{"compound": "(110) AuCu2Sn3 surface", "space_group": "#12", "system": "thickness t = 4.1 Å", "method": "PBEsol", "D(E) averaged from about 0.2 eV below to about 0.2 eV above EF [states/eV per atom]": 0.486}
{"compound": "Sn3Ge2Pb", "space_group": "Imm2", "system": "(010) surface, 20.1 Å film", "method": "PBEsol", "D(E) averaged from about 0.2 eV below to about 0.2 eV above EF [states/eV per atom]": 0.233}
{"compound": "(0001) Fe2PtNi9 surface", "space_group": "#164", "system": "thickness t = 18.6 Å", "method": "PBE", "D(E) averaged from about 0.2 eV below to about 0.2 eV above EF [states/eV per atom]": 1.125, "electron spin polarization in an energy window around EF [%]": -64.30, "largest local magnetic moment (spin contribution) [μB]": 3.083}
{"compound": "SiGe", "space_group": "#45", "method": "r²SCAN", "D(E) averaged from about 0.2 eV below to about 0.2 eV above EF [states/eV per atom]": 0.074}
{"compound": "Mo3Sn", "system": "(0001) film, thickness ~9 Å, Cd replacing the outermost Sn atoms", "method": "LDA", "D(E) averaged from about 0.2 eV below to about 0.2 eV above EF [states/eV per atom]": 0.907}
{"compound": "rock-salt ZrN", "method": "WC", "D(E) averaged from about 0.2 eV below to about 0.2 eV above EF [states/eV per atom]": 0.325, "mean Fermi speed [10⁵ m/s]": 10.39}
{"compound": "(010) NbSn2 surface", "space_group": "#70", "system": "thickness t = 9.9 Å", "method": "r²SCAN+rVV10", "D(E) averaged from about 0.2 eV below to about 0.2 eV above EF [states/eV per atom]": 0.628}
{"compound": "(001) pseudobrookite-type Ti3O5 surface", "system": "thickness t = 14.6 Å", "method": "PBE", "D(E) averaged from about 0.2 eV below to about 0.2 eV above EF [states/eV per atom]": 0.478}